Simulation summary

At the PBEsol level, ZrTiAg (No. 107) shows a density of states within about 0.2 eV of the Fermi level of 0.738 states/eV per atom, a mean Fermi velocity of 3.185 10⁵ m/s, a shear modulus (Hill average) of 45.86 GPa, a Young's modulus (Hill average) of 121.8 GPa, an elastic constant C11 of 179.2 GPa and an elastic constant C12 of 62.55 GPa.